Calculated properties

* pristine Si(001)(2×1), band of the twist of SiH2 bonded to C and Si (mixed with the antisymmetric Si-C stretch of C bonded to four Si; one mode per cell) at the reacting site after the step Si2H6(g) → Si2H5* + H* (at the two atoms of one dimer (bare Si and bare C)), cell area 2.4 nm²: PBEsol (remark: not checked against measurements; the product may have lower forms) infrared intensity per cell for polarization perpendicular to the surface 0.2 km/mol
* α-cristobalite SiO2(101) with 4.9 single silanols per nm², band of the C-C stretch of CH bonded to two C and Hf (the higher in wavenumber of 2 such; 2 modes per cell) at the reacting site before the step O-Hf(C5H5)(NMe2)(OH)* + H2O → O-Hf(C5H5)(OH)2* + HNMe2 (earlier: HfCp(NMe2)3 binds at O-H and loses NMe2 as HNMe2, then H2O replaces the grafted group's NMe2 with OH, releasing HNMe2), 1.6 nm² cell: rev-vdW-DF2 (remark: not checked against measurements) infrared intensity per cell for polarization perpendicular to the surface 0.0 km/mol
* β-Si3N4(0001) with 6.0 NH2 and 6.0 NH per nm², band of the bend of NH bonded to two Si (one mode per cell) at the reacting site after the step N-HfCl3* + N2H4 → N-HfCl2(NHNH2)* + HCl (earlier: HfCl4 binds at N-H and loses Cl as HCl), 1.5 nm² cell: rev-vdW-DF2 (remark: not checked against measurements; the product may have lower forms) infrared intensity per cell for polarization perpendicular to the surface 3.8 km/mol